First-principles data

compound; symmetry; case; method; remark; formation energy E_f [eV]
TiPtSi; F-43m; neutral Ti-on-Pt antisite, pure-element reservoirs, 24-atom supercell; DFT-PBE; -; 4.69
ordered InP₀.₂As₀.₈; Cm; neutral vacant In site (site 2 of 5), pure-element reservoirs, 30-atom supercell; DFT-PBEsol; doubtful; 3.18
ordered W₀.₂₅Mo₀.₇₅N; P-6m2; neutral vacant Mo site (site 1 of 2), pure-element reservoirs, 32-atom supercell; PET-MAD-S 1.6 (machine-learned potential); -; 0.13
Hf₈N₅; P-4m2; neutral vacant N site (site 4 of 4), 26-atom cell, N-rich growth conditions; PET-MAD-S 1.6 (machine-learned potential); -; 3.76
BaSrTi2O6; Cm; neutral Ti vacancy (site 1 of 2), 30-atom cell, from the pure elements; SevenNet-l3i5 (machine-learned potential); -; 13.91
Cu₂Cd₅; P6₃/mmc; neutral H in an interstitial position, 28-atom cell, Cd-rich growth conditions; vdW-DF; doubtful: it includes the strain energy of another functional's geometry; 0.71
ordered Ge₀.₅SiSn₀.₅C; P3m1; neutral vacant Ge site (site 1 of 2), pure-element reservoirs, 48-atom supercell; rev-vdW-DF2; doubtful: it includes the strain energy of another functional's geometry; -1.12
nickel (Ni); -; neutral H in an interstitial position, pure-element reservoirs, 27-atom supercell; SevenNet-0 (machine-learned potential); -; -0.07
CaNi₄PbSi₂; P-6m2; neutral Si-on-Pb antisite, pure-element reservoirs, 32-atom supercell; DFT-PBEsol; -; -0.36
ordered In₀.₅Al₀.₅P₀.₅As₀.₅; Cc; neutral Al-on-As antisite, pure-element reservoirs, 32-atom supercell; SevenNet-l3i5 (machine-learned potential); -; 2.25
Na₇Al₃O₈; P-1; neutral vacant Na site (site 4 of 7), pure-element reservoirs, 36-atom supercell; DFT-PBEsol; -; 3.64
AlB2-type vanadium diboride; P6/mmm; neutral vacant vanadium site, 24-atom cell, B-rich growth conditions; DFT (r2SCAN); -; 0.23